Computed values

Q: What does r²SCAN+rVV10 give for the band of the Si-O stretch of OH bonded to Si (mixed with the bend of OH bonded to Si; motion of the slab's own bonds; the lower in wavenumber of 2 such; 2 modes per cell) at the reacting site before the step O-MoCl4* + BEt3 → O-MoEtCl3* + BEt2Cl (earlier: MoCl5 binds at O-H and loses Cl as HCl) on α-cristobalite SiO2(101) with 4.9 single silanols per nm² (1.6 nm² cell) (remark: such values missed their lab check in r2SCAN+rVV10)?
A: The min. harmonic freq. in the band is 906 cm⁻¹ and the ω_harm (highest mode of the band) is 913 cm⁻¹.

Task: estimate the r²SCAN+rVV10 result for the band of the skeletal bend at C bonded to three C and N (mixed with the motion of the slab's own bonds; the lower in wavenumber of 2 such; 3 modes per cell) at the reacting site after the step Si-H* + Mo(NtBu)2(NMe2)2 → Si-Mo(NtBu)2(NMe2)* + HNMe2 on Si(100)-(2×1), with one H on each dimer atom (1.2 nm² cell) (remark: the product may have lower forms).
Answer: min. harmonic freq. in the band 362 cm⁻¹ and ω_harm (highest mode of the band) 379 cm⁻¹